Calculated properties

* orthorhombic TiCuZnSn [Pmmm]: r²SCAN unscreened plasma energy of the conduction electrons 4.43 eV, minimum unscreened plasma energy over polarizations 4.05 eV, position of the lowest plasmon resonance 15.04 eV, solar absorptance of an opaque sample 50 %, visible light transmittance of a 10 nm film 25 %, hyperbolic bandwidth 0.00 eV
* Sr2Ag6Ga3 [R-3c]: r²SCAN unscreened plasma energy of the conduction electrons 2.95 eV, minimum unscreened plasma energy over polarizations 2.71 eV, position of the lowest plasmon resonance 9.68 eV, negative of the ratio of the real to the imaginary part of the permittivity at 633 nm 0.40, solar absorptance of an opaque sample 36 %, visible light transmittance of a 10 nm film 25 %
* orthorhombic RhAuZn<sub>6</sub> [Fmmm]: r²SCAN unscreened plasma energy of the conduction electrons 6.69 eV, minimum unscreened plasma energy over polarizations 5.81 eV, position of the lowest plasmon resonance 12.56 eV, negative of the ratio of the real to the imaginary part of the permittivity at 633 nm 0.58, solar absorptance of an opaque sample 28 %, visible light transmittance of a 10 nm film 22 %
* hexagonal LaNi<sub>3</sub>GaB [P6/mmm]: r²SCAN unscreened plasma energy of the conduction electrons 4.12 eV, minimum unscreened plasma energy over polarizations 3.14 eV, position of the lowest plasmon resonance 14.23 eV, solar absorptance of an opaque sample 45 %, visible light transmittance of a 10 nm film 27 %, hyperbolic bandwidth 0.00 eV
* triclinic La<sub>2</sub>Ru<sub>2</sub>In<sub>3</sub> [P-1]: r²SCAN unscreened plasma energy of the conduction electrons 2.47 eV, minimum unscreened plasma energy over polarizations 1.89 eV, position of the lowest plasmon resonance 12.53 eV, solar absorptance of an opaque sample 48 %, visible light transmittance of a 10 nm film 20 %, hyperbolic bandwidth 0.00 eV
* PdAu2Zn8 [Imm2]: r²SCAN unscreened plasma energy of the conduction electrons 6.51 eV, minimum unscreened plasma energy over polarizations 5.34 eV, position of the lowest plasmon resonance 12.45 eV, negative of the ratio of the real to the imaginary part of the permittivity at 633 nm 0.64, solar absorptance of an opaque sample 24 %, visible light transmittance of a 10 nm film 18 %
* MgPd5Cu4 [P4/mmm]: r²SCAN unscreened plasma energy of the conduction electrons 5.55 eV, minimum unscreened plasma energy over polarizations 5.15 eV, negative of the ratio of the real to the imaginary part of the permittivity at 633 nm 0.48, solar absorptance of an opaque sample 36 %, visible light transmittance of a 10 nm film 26 %, hyperbolic bandwidth 0.00 eV
* MoPt3 [I4/mmm]: r²SCAN unscreened plasma energy of the conduction electrons 5.54 eV, minimum unscreened plasma energy over polarizations 4.06 eV, solar absorptance of an opaque sample 34 %, visible light transmittance of a 10 nm film 8 %, hyperbolic bandwidth 0.00 eV, mean imaginary part of the interband dielectric function from 800 to 2500 nm 43
* orthorhombic ZrNi<sub>2</sub>Pt [Cmcm]: r²SCAN unscreened plasma energy of the conduction electrons 2.50 eV, minimum unscreened plasma energy over polarizations 2.12 eV, position of the lowest plasmon resonance 14.26 eV, solar absorptance of an opaque sample 40 %, visible light transmittance of a 10 nm film 13 %, hyperbolic bandwidth 0.00 eV
* HfNbMo4 [F-43m]: r²SCAN unscreened plasma energy of the conduction electrons 4.70 eV, position of the lowest plasmon resonance 20.68 eV, solar absorptance of an opaque sample 37 %, visible light transmittance of a 10 nm film 10 %, mean imaginary part of the interband dielectric function from 800 to 2500 nm 35
* monoclinic Zn<sub>6</sub>Ga<sub>2</sub>Al [C2/m]: r²SCAN unscreened plasma energy of the conduction electrons 7.12 eV, minimum unscreened plasma energy over polarizations 6.78 eV, position of the lowest plasmon resonance 13.03 eV, negative of the ratio of the real to the imaginary part of the permittivity at 633 nm 0.74, solar absorptance of an opaque sample 20 %, visible light transmittance of a 10 nm film 9 %
* tetragonal Ag<sub>4</sub>Zn<sub>4</sub>Ga [I4/mmm]: r²SCAN unscreened plasma energy of the conduction electrons 7.93 eV, minimum unscreened plasma energy over polarizations 7.29 eV, position of the lowest plasmon resonance 9.74 eV, negative of the ratio of the real to the imaginary part of the permittivity at 633 nm 1.3, solar absorptance of an opaque sample 19 %, visible light transmittance of a 10 nm film 20 %
* half-Heusler VCoSb: r²SCAN unscreened plasma energy of the conduction electrons 1.87 eV, solar absorptance of an opaque sample 53 %, visible light transmittance of a 10 nm film 22 %, mean imaginary part of the interband dielectric function from 800 to 2500 nm 13
* cubic Y<sub>4</sub>FeGa<sub>12</sub> [Im-3m]: r²SCAN unscreened plasma energy of the conduction electrons 4.07 eV, position of the lowest plasmon resonance 14.41 eV, negative of the ratio of the real to the imaginary part of the permittivity at 633 nm 0.19, solar absorptance of an opaque sample 33 %, visible light transmittance of a 10 nm film 16 %, mean imaginary part of the interband dielectric function from 800 to 2500 nm 52
* monoclinic Y<sub>6</sub>InSe<sub>3</sub>S<sub>2</sub> [C2/m]: r²SCAN unscreened plasma energy of the conduction electrons 3.38 eV, minimum unscreened plasma energy over polarizations 2.50 eV, position of the lowest plasmon resonance 12.24 eV, negative of the ratio of the real to the imaginary part of the permittivity at 633 nm 0.29, solar absorptance of an opaque sample 49 %, visible light transmittance of a 10 nm film 52 %
* hexagonal NbAlB<sub>4</sub> [P6/mmm]: r²SCAN unscreened plasma energy of the conduction electrons 4.70 eV, minimum unscreened plasma energy over polarizations 4.06 eV, solar absorptance of an opaque sample 45 %, visible light transmittance of a 10 nm film 20 %, hyperbolic bandwidth 0.00 eV, mean imaginary part of the interband dielectric function from 800 to 2500 nm 24
* orthorhombic HoNiC<sub>2</sub> [Amm2]: r²SCAN unscreened plasma energy of the conduction electrons 3.27 eV, minimum unscreened plasma energy over polarizations 1.93 eV, position of the lowest plasmon resonance 16.79 eV, onset of interband transitions 0.43 eV, solar absorptance of an opaque sample 57 %, visible light transmittance of a 10 nm film 33 %
* tetragonal Mg<sub>4</sub>Hf [I4/mmm]: r²SCAN unscreened plasma energy of the conduction electrons 4.99 eV, minimum unscreened plasma energy over polarizations 3.50 eV, position of the lowest plasmon resonance 12.46 eV, negative of the ratio of the real to the imaginary part of the permittivity at 633 nm 0.38, solar absorptance of an opaque sample 27 %, visible light transmittance of a 10 nm film 13 %
* orthorhombic SrAuIn<sub>2</sub> [Cmcm]: r²SCAN unscreened plasma energy of the conduction electrons 4.19 eV, minimum unscreened plasma energy over polarizations 3.79 eV, position of the lowest plasmon resonance 11.04 eV, negative of the ratio of the real to the imaginary part of the permittivity at 633 nm 0.04, solar absorptance of an opaque sample 39 %, visible light transmittance of a 10 nm film 20 %
* orthorhombic Ca<sub>2</sub>Co<sub>2</sub>SiC [Immm]: r²SCAN unscreened plasma energy of the conduction electrons 3.65 eV, minimum unscreened plasma energy over polarizations 0.73 eV, position of the lowest plasmon resonance 13.75 eV, solar absorptance of an opaque sample 51 %, visible light transmittance of a 10 nm film 38 %, hyperbolic bandwidth 0.56 eV
* rhombohedral BaAg<sub>2</sub>In [R-3m]: r²SCAN unscreened plasma energy of the conduction electrons 4.78 eV, minimum unscreened plasma energy over polarizations 2.19 eV, position of the lowest plasmon resonance 7.79 eV, negative of the ratio of the real to the imaginary part of the permittivity at 633 nm 0.76, solar absorptance of an opaque sample 38 %, visible light transmittance of a 10 nm film 51 %
* CePd2Zn3 [P6/mmm]: r²SCAN unscreened plasma energy of the conduction electrons 5.33 eV, minimum unscreened plasma energy over polarizations 4.36 eV, position of the lowest plasmon resonance 11.99 eV, negative of the ratio of the real to the imaginary part of the permittivity at 633 nm 0.71, solar absorptance of an opaque sample 35 %, visible light transmittance of a 10 nm film 40 %
* hexagonal HoCuPb [P6<sub>3</sub>mc]: r²SCAN unscreened plasma energy of the conduction electrons 2.09 eV, minimum unscreened plasma energy over polarizations 1.41 eV, position of the lowest plasmon resonance 13.41 eV, solar absorptance of an opaque sample 49 %, visible light transmittance of a 10 nm film 16 %, hyperbolic bandwidth 0.00 eV
* orthorhombic Mg<sub>6</sub>Pd [Cmcm]: r²SCAN unscreened plasma energy of the conduction electrons 5.74 eV, minimum unscreened plasma energy over polarizations 4.89 eV, position of the lowest plasmon resonance 10.98 eV, negative of the ratio of the real to the imaginary part of the permittivity at 633 nm 1.6, solar absorptance of an opaque sample 18 %, visible light transmittance of a 10 nm film 25 %